Simulation summary

According to DD-r2SCAN, N at the O position (N_O) in ferroelectric orthorhombic hafnium(IV) oxide (O site with 4 Hf ligands, mean bond length 2.18 Å, net spin moment 0 μB when the charge is +7 and 1 μB when it is +6) (remark: it has rearranged away from the named sites; one charge is never the lowest (negative U); an unsure charge correction; a lower structure may be missing) has a mass-weighted displacement ΔQ between charge states +7 and +6 of 7.58 amu^½ Å and a largest atomic displacement between the +7 and +6 charge states of 0.81 angstrom.